Computed values

WGeC<sub>2</sub> (P3m1, No. 156)
functional: PBEsol
remark: doubtful: it includes the strain energy of another functional's geometry
formation energy per atom: 0.61 eV atom⁻¹